DFT results

Sr3Al2As3P (No. 5), [100] axis strained uniaxially by -1.2% / PET-OMat-S (machine-learned potential) / atomic volume 26.7 A^3/atom